DFT results

cubic SrTiO3 (#221), barium atom occupying a strontium lattice site, 1 in every 8 substituted by r2SCAN meta-GGA -> a 3.924 Å, average distance from the impurity site to the 12 nearest atoms 2.808 Å, relative change in volume per atom 0.825 %